r²SCAN+U run on Rb2WClF6 [P1, #1] finished: net spin moment = 0.10 μB/atom
DFT (r2SCAN) run on Nb2CrFe3 [R-3m, #166] finished: net spin moment = 0.00 μB/atom